## monoclinic SnSi₆Ge₇ [Cm, monoclinic], neutral missing Si atom (v(Si)) (site 4 of 6), 42-atom cell, from the pure elements
PET-OMAD-S (machine-learned potential) results
ΔEf: 2.12 eV

## InGa2AlSb4 [P-42m], Sn substituting for Ga, 1 in 8
r²SCAN results
remark: doubtful
energy of substitution: 1.06 eV

## hexagonal titanium germanide (Ti₅Ge₃) [P6₃/mcm, hexagonal], substitutional Pt on the Ge site (Pt(Ge)), 1 in 12
r2SCAN+SOC results
density of states N(E) averaged over approximately EF ± 0.4 eV: 0.731 states/eV per atom

## hexagonal La₅Si₃O [P6₃/mcm, hexagonal]
LDA results
density of states N(E) averaged over approximately EF ± 0.4 eV: 0.684 states/eV per atom

## trigonal Co₃Cu intermetallic [P3m1, trigonal], substitutional Zn on the Cu site (Zn(Cu)) (site 3 of 3), 11.1% Zn
BEEF-vdW results
density of states N(E) averaged over approximately EF ± 0.4 eV: 0.869 states/eV per atom
near-EF spin polarization: -62.71 %
net spin magnetization integrated over the cell: 43.19 μ_B
highest spin moment of any atom: 1.648 μ_B

## rhombohedral calcium scandium zinc sulfide (Ca₃Sc₃ZnS₈) [R-3m, rhombohedral], substitutional P on the S site (P(S)) (6-fold site), 1 in 16
HSE06 results
remark: doubtful: it includes the strain energy of another functional's geometry
energy of substitution: 0.94 eV

## tetragonal MgSc₅Ir₄ intermetallic [P4/mmm, tetragonal], (110) surface plane, 4.4 Å film
HSE06 results
remark: doubtful
density of states N(E) averaged over approximately EF ± 0.2 eV: 0.502 states/eV per atom

## FeIrB [Fdd2], (100) surface, 8.4 Å film
PBEsol results
net spin moment: 0.83 μB/atom

## cubic RuRhAl₂ intermetallic [Fm-3m, cubic], (110) surface plane, 4.2 Å film
HSE06 results
workfunction: 4.70 eV

## tetragonal zirconium titanium germanide (ZrTi₃Ge₂) [I4mm, tetragonal], neutral N in an interstitial position (Nᵢ), 30-atom cell, from the pure elements
PET-OMat-S (machine-learned potential) results
ΔEf: -0.75 eV

## LaScPd6 [P4/mmm], In substituting for Pd (next to 8 Pd and 4 Sc), 1 in 24
r²SCAN results
density of states N(E) averaged over approximately EF ± 0.4 eV: 0.208 states/eV per atom

## tetragonal SrTiPt₂Al intermetallic [I-4m2, tetragonal], neutral missing Sr atom (v(Sr)), 25-atom cell
LDA results
density of states N(E) averaged over approximately EF ± 0.4 eV: 0.936 states/eV per atom

## ilmenite ZnSnO₃(0001) surface, 18.7 Å film
HSE06@PBE results
electron affinity (EA): 4.66 eV

## Hf4NbMoC2N4 [P1]
PET-MAD-S 1.6 (machine-learned potential) results
bulk modulus K: 253 GPa

## BC8 Si, substitutional Mg atom (Mg(Si)), 1 in 64
LDA results
remark: doubtful: it includes the strain energy of another functional's geometry
energy of substitution: 0.91 eV

## tetragonal magnesium palladium telluride (MgPd₅Te) [P4/mmm, tetragonal]
r²SCAN results
cell parameter a: 4.026 angstrom
c-axis lattice parameter: 7.327 angstrom